Computed values

trigonal LaO6Sc2Y (No. 164) by DFT-PBEsol (remark: doubtful: it includes the strain energy of another functional's geometry) → formation energy -3.6 eV/atom
monoclinic NiPd3 (No. 15) by PET-OMat-S (machine-learned potential) → formation energy 0.0 eV/atom
TaWMo (P3m1) by PW91 → formation energy -0.1 eV/atom
cubic bismuth(I) iodide (No. 221) by DFT-PBE (remark: doubtful: it includes the strain energy of another functional's geometry) → formation energy 0.2 eV/atom [expt.: BiI (C2/m): formation enthalpy = -13.33 kcal/mol (298 K)]
monoclinic As5Ga2In4P (No. 5) by DFT-PBE → formation energy -0.3 eV/atom
In2PbHfO4 (P-3m1) by DFT-PBEsol → formation energy -1.6 eV/atom
trigonal ordered Mg0.4Cd0.4Hg0.2Te (No. 156) by PET-OMat-S (machine-learned potential) → formation energy -0.6 eV/atom
BaZnSeTe (R3m) by DFT-PBEsol → formation energy -0.9 eV/atom
orthorhombic manganic phosphate (No. 63) by DFT-r2SCAN (remark: doubtful: it includes the strain energy of another functional's geometry) → formation energy -2.3 eV/atom
cubic LiRuZn2 (No. 225) by MACE-MPA-0 (machine-learned potential) → formation energy -0.1 eV/atom
hexagonal AgC2KMo2 (No. 187) by SevenNet-l3i5 (machine-learned potential) → formation energy 0.5 eV/atom
TiSi5C6 (P3m1) by DFT-PBEsol → formation energy -0.2 eV/atom
tetragonal Co6MoTa (No. 123) by DFT (LDA) (remark: doubtful) → formation energy -0.2 eV/atom
trigonal ordered WS0.5SeTe0.5 (No. 156), P3m1 order with 10% unlike pairs by DFT-r2SCAN (remark: doubtful: it includes the strain energy of another functional's geometry) → formation energy -0.5 eV/atom
wurtzite cadmium(II) telluride (No. 186), started as wurtzite by PBEsol+D3(BJ) → formation energy -0.2 eV/atom [expt.: CdTe (cubic, F-43m): formation enthalpy = -100.8 kJ/mol, or -0.5224 eV/atom (298 K)]
rhombohedral Al3In2NSb4 (No. 160) by BLYP (remark: doubtful: it includes the strain energy of another functional's geometry) → formation energy -0.1 eV/atom